Computed values

Compound; Symmetry; System; Functional; Remark; Result; experimental value
gallium antimonide (GaSb); -; thin (10-10)-oriented layer, ≈11 Å thick, Sb → P substitution at the outermost Sb sites; HSE06@PBE; -; ionization potential 5.2 eV; -
ordered PbZr0.5Ti0.5O3; Amm2, no. 38; nitrogen-for-oxygen substitution (next to 2 Zr), doped with 8.33% nitrogen; r2SCAN meta-GGA; -; "calculated widest band gap in the vicinity of the Fermi level 1.419 eV; calculated energy gap between occupied and unoccupied states 0.240 eV"; -
MgZn3O4; P3m1; (11-20) surface, 8.1 Å film; DFT (PBEsol); -; electron affinity 4.2 eV; -
wurtzite gallium phosphide(10-10) surface; P6_3mc, no. 186; 13.4 Å thin film; DFT-LDA; -; electron affinity 4.1 eV; GaP (cubic, F-43m): electron affinity = 4 eV
BiSbN2F2; C2/c, no. 15; -; DFT-LDA; doubtful: it includes the strain energy of another functional's geometry; E_form -1.0 eV per atom; -
ferric chloride (FeCl3); -; zirconium-for-iron substitution in a sheet, sublattice concentration 1/8; DFT (PBE); doubtful; energy of substitution -5.8 eV; -
211 MAX phase Zr2CAl(10-10) surface; -; 8.5 Å thin film; DFT (PBEsol); -; mean density of states in a window of roughly ±0.2 eV centred on EF 0.616 states/eV per atom; -
ScIn3O6; R32, no. 155; -; MACE-MPA-0 (machine-learned potential); -; bulk modulus K 157 GPa; -